Computed values

We ran rigid-ion Morse (force field) on ordered Ba0.5Sr0.5TiO3 [P4mm] ((110)-plane biaxial strain: +1%) (remark: doubtful) and found that its mean atomic volume is 12.6 Å3/atom.
When boron nitride (BN) [P-6m2] ([11-20] axis strained uniaxially by +1.5%) is calculated with rev-vdW-DF2, the strain energy per atom is 5.024 meV atom⁻¹ and the uniaxial stress (+ tensile, − compressive) is 12.25 GPa.
When a nanosheet of cadmium bromide (CdBr2) is calculated with DFT (LDA), the conduction-band effective mass is 0.35 m0.
When In4TeSeS2 [R3m] is calculated with PBE+D3(BJ), the mean atomic volume is 29.0 Å3/atom.
When a nanosheet of hafnium disulfide (HfS2) (using the TiS2 cell parameters) is calculated with DFT-PBEsol, the vacuum work function is 5.57 eV.
We ran DFT-PBE on Na2As2SnS6 [P-3] and found that its computed energy band gap is 0.96 eV.
When Mo6SnS8 [R-3] (-1.6% uniaxial strain along [0001]) is calculated with GFN1-xTB (tight binding), the D(E) averaged from about 0.4 eV below to about 0.4 eV above EF is 0.606 states/eV per atom, the strain energy per atom is 2.779 meV atom⁻¹ and the uniaxial stress (+ tensile, − compressive) is -2.911 GPa.
We ran HSE06@PBE on silica (SiO2) [P1] ((001)-plane biaxial strain: -1%) and found that its computed energy band gap is 7.51 eV. In the lab, unstrained SiO2 (phase not stated) shows a band gap of 9.0 eV (indirect).
When Al3Sb2Bi [I-4m2] is calculated with PET-OMat-S (machine-learned potential), the formation enthalpy is -0.06 eV/atom.
When niobium-germanium (Nb3Ge) [Pm-3n] (using the V3Ge cell parameters) is calculated with DFT-PBEsol, the D(E) averaged from about 0.2 eV below to about 0.2 eV above EF is 0.993 states/eV per atom.
When PtW2Ge5 [P4/mmm] is calculated with DFT-r2SCAN, the D(E) averaged from about 0.2 eV below to about 0.2 eV above EF is 0.704 states/eV per atom.
We ran DFT-r2SCAN on a nanosheet of HfWSTe3 and found that its D(E) averaged from about 0.2 eV below to about 0.2 eV above EF is 0.399 states/eV per atom.
When ordered CoGa0.5Al0.5 [P4/mmm] ((110)-plane biaxial strain: -1%) is calculated with RPBE, the mean atomic volume is 11.9 Å3/atom.
We ran Stillinger-Weber (force field) on ordered Cd0.5Hg0.5S [P-4m2] (+2.25% shear deformation between [110] and [001]) and found that its strain energy per atom is 1.480 meV atom⁻¹ and its stress in shear is 0.830 GPa.
We ran r2SCANh on ScBN2 [P3m1] (using the AlBN2 cell parameters) and found that its computed energy band gap is 2.77 eV.
When In3ScO6 [R3] (biaxially strained by +3% in the (0001) plane, cell otherwise fixed) is calculated with PET-OMat-S (machine-learned potential), the strain energy per atom is 27.03 meV atom⁻¹ and the average in-plane stress (tensile positive) is 10.36 GPa.